Computed values

rev-vdW-DF2 gives the band of the Si-O stretch of OH bonded to Si (2 modes per cell) at the reacting site before the step Hf-O-H* + GaMe3 → Hf-O-GaMe2* + CH4 (earlier: HfCl4 binds at O-H and loses Cl as HCl, then H2O replaces the grafted group's Cl with OH, releasing HCl (three times)) on low-cristobalite SiO2(101) (single-silanol coverage: 4.9 nm⁻²) (supercell cross-section 1.6 nm²) a bond length averaged over the stretching bonds of 1.629 Å.